r2SCAN + T-matrix and Boltzmann transport run on 4H-SiC, P on the Si site, 4H polytype, quasi-cubic (k) Si site, charge +1, no free-carrier scattering, 1e20 defects/cm³, averaged over directions (remark: this method missed its lab check on dopants that give free carriers) finished: κ_lat at 300 K with the defects modeled as pure mass disorder = 424 W/mK